Within hybrid DFT (HSE06), a neutral Mo vacancy in LiYMo3O8 in P3m1 (26-atom cell, from the pure elements) is found to have a formation enthalpy of 4.4 eV.
Neutral antisite Mo on the Ta sublattice (Mo(Ta)) in TaNbMoRh in F4̄3m (relative to the pure elements, supercell of 32 atoms) was studied in rev-vdW-DF2 (remark: doubtful: it includes the strain energy of another functional's geometry), where its formation enthalpy equals 0.9 eV.